{"formula": "ordered GeS1.5Se0.5", "sg": "Cm, #8", "case": "phosphorus at the sulfur position (site 2 of 3), 5.56% P-doped", "xc": "HSE06+D3(BJ)", "calculated largest spacing between adjacent energy levels near the Fermi level [eV]": 1.845, "calculated gap between the highest occupied and lowest unoccupied levels [eV]": 1.845, "total spin moment m_s of the cell [μ_B]": 1, "highest spin magnetic moment among all atomic sites [μ_B]": 0.373}
{"formula": "AgCuIn2Se2Te2", "sg": "C2, #5", "case": "antimony at the tellurium position, 1 out of 8", "xc": "HSE06", "remark": "doubtful: a missing or small moment may come from starting with too little spin, or none", "calculated largest spacing between adjacent energy levels near the Fermi level [eV]": 0.461, "calculated gap between the highest occupied and lowest unoccupied levels [eV]": 0.000}
{"formula": "Cu2HgSiSe4", "sg": "Pmn21", "case": "Sn substituting for Si, 1 in 4", "xc": "M05-2X", "calculated largest spacing between adjacent energy levels near the Fermi level [eV]": 3.502, "calculated gap between the highest occupied and lowest unoccupied levels [eV]": 3.502}
{"formula": "LiBa4Ta3O12", "sg": "Im-3m, #229", "xc": "HISS", "calculated largest spacing between adjacent energy levels near the Fermi level [eV]": 5.260, "calculated gap between the highest occupied and lowest unoccupied levels [eV]": 5.260}
{"formula": "Ba4Au2AsP", "sg": "P2/m, #10", "xc": "AM05", "calculated largest spacing between adjacent energy levels near the Fermi level [eV]": 0.764, "calculated gap between the highest occupied and lowest unoccupied levels [eV]": 0.764}
{"formula": "BeCdSSe", "sg": "P3m1, #156", "xc": "LDA", "calculated largest spacing between adjacent energy levels near the Fermi level [eV]": 0.941, "calculated gap between the highest occupied and lowest unoccupied levels [eV]": 0.941}
{"formula": "Cd2HgZn3S6", "sg": "Pm, #6", "case": "neutral mercury-on-cadmium antisite (site 2 of 2), supercell size: 24 atoms", "xc": "DD-RSH-CAM+SOC", "calculated largest spacing between adjacent energy levels near the Fermi level [eV]": 2.315, "calculated gap between the highest occupied and lowest unoccupied levels [eV]": 2.315}
{"formula": "MgZn4Se4Te", "sg": "Cm, #8", "case": "neutral lithium interstitial defect, supercell size: 30 atoms", "xc": "PBEsol", "calculated largest spacing between adjacent energy levels near the Fermi level [eV]": 1.206, "calculated gap between the highest occupied and lowest unoccupied levels [eV]": 0.000}
{"formula": "Li4CuBr5", "sg": "R3m, #160", "case": "tellurium at the bromine position (site 3 of 5), 1 out of 15", "xc": "HSE06", "calculated largest spacing between adjacent energy levels near the Fermi level [eV]": 3.161, "calculated gap between the highest occupied and lowest unoccupied levels [eV]": 0.000}
{"formula": "Zn2SiO4-V", "sg": "Imma, #74", "case": "germanium at the silicon position, 1 out of 4", "xc": "HISS", "calculated largest spacing between adjacent energy levels near the Fermi level [eV]": 5.051, "calculated gap between the highest occupied and lowest unoccupied levels [eV]": 5.051, "expt.": "undoped Zn2SiO4 (willemite, R-3): band gap = 5.4 eV"}
{"formula": "RbKMg2H6", "sg": "P4/mmm, #123", "case": "neutral hydrogen monovacancy (site 2 of 3), supercell size: 40 atoms", "xc": "WC", "remark": "doubtful: a missing or small moment may come from starting with too little spin, or none", "calculated largest spacing between adjacent energy levels near the Fermi level [eV]": 2.157, "calculated gap between the highest occupied and lowest unoccupied levels [eV]": 0.000}
{"formula": "ordered Sc0.625In0.375N", "sg": "Cmmm, #65", "case": "neutral nitrogen monovacancy (next to 1 In and 5 Sc), supercell size: 32 atoms", "xc": "HSE06", "calculated largest spacing between adjacent energy levels near the Fermi level [eV]": 1.254, "calculated gap between the highest occupied and lowest unoccupied levels [eV]": 0.000}
{"formula": "InGa3Al2Sb6", "sg": "C2", "case": "neutral Ga-on-Al antisite (site 2 of 2), 36-atom cell", "xc": "r2SCANh", "calculated largest spacing between adjacent energy levels near the Fermi level [eV]": 1.043, "calculated gap between the highest occupied and lowest unoccupied levels [eV]": 1.043}
{"formula": "Zr3GeO8", "sg": "I-42m, #121", "case": "iridium at the germanium position, 1 out of 4", "xc": "PBEsol", "remark": "doubtful", "calculated largest spacing between adjacent energy levels near the Fermi level [eV]": 1.087}
{"formula": "NbW4S5Se5", "case": "bismuth at the selenium position (site 1 of 5) in a sheet, 1 out of 10", "xc": "HLE17", "calculated largest spacing between adjacent energy levels near the Fermi level [eV]": 1.247, "calculated gap between the highest occupied and lowest unoccupied levels [eV]": 0.000}
{"formula": "zincblende BeS", "sg": "F-43m, #216", "case": "bismuth at the beryllium position, 6.25% Bi-doped", "xc": "BEEF-vdW", "remark": "doubtful: the moment doesn't fit the electron count, so bands are partly filled on this k-mesh", "calculated largest spacing between adjacent energy levels near the Fermi level [eV]": 1.947, "calculated gap between the highest occupied and lowest unoccupied levels [eV]": 0.000, "expt.": "undoped BeS (F-43m): band gap = 5.5 eV"}